According to GGA-PBEsol, P substituting for Te in Sc6IrTe2 (P31m) (1 in 12) has a D(E) averaged from about 0.4 eV below to about 0.4 eV above E$_{F}$ of 0.998 states/eV per atom.

According to GGA-PBEsol, H substituting for O (site 1 of 4) in Sr3Sn2O7 (Cmcm) (1 in 28) has a substitutional energy of 4.46 eV.

According to HSE03, hexagonal Cd$_{2}$Cu$_{3}$Si (P6$_{3}$/mmc) has a calculated energy gap of 0.00 eV.

At the GGA-PBEsol level, Sb on the Co site (Sb$_\text{Co}$) in L10 CoPt (P4/mmm) (1 in 16) (remark: doubtful) shows a total spin moment m$_{s}$ of the cell of 32.87 μB.

According to SOGGA, triclinic ScAl$_{5}$As$_{5}$Se (P1) has a D(E) averaged from about 0.4 eV below to about 0.4 eV above E$_{F}$ of 0.209 states/eV per atom and an excess enthalpy over a mechanical mixture of C2/m Sc$_{6}$As$_{5}$Se and C2/m Al$_{6}$As$_{5}$Se of 46.25 meV/atom.

According to rev-vdW-DF2, neutral C in an interstitial position (C$_\text{i}$) in trigonal Zr$_{3}$Co$_{2}$Cu$_{3}$ (P31m) (24-atom cell) has a D(E) averaged from about 0.4 eV below to about 0.4 eV above E$_{F}$ of 0.733 states/eV per atom.

According to GGA-PBEsol, neutral nitrogen at an interstitial site in Al2Pd5U (Fmmm) (cell size N_atoms = 32) has a D(E) averaged from about 0.4 eV below to about 0.4 eV above E$_{F}$ of 0.963 states/eV per atom, a spin polarization near the Fermi level of 64.18 %, a total spin moment m$_{s}$ of the cell of 6.924 μB and a largest single-site spin moment (m$_{max}$) of 1.768 μB.

At the r²SCAN level, a neutral P vacancy (V$_\text{P}$) (site 6 of 6) in orthorhombic TaWMoP$_{3}$ (Pmm2) (48-atom cell) shows a D(E) averaged from about 0.4 eV below to about 0.4 eV above E$_{F}$ of 0.416 states/eV per atom.